First-principles data

Q: What does LDA give for monoclinic ordered LiTa0.5Nb0.5O3 (C2)?
A: The V/N is 11 Å^3/atom.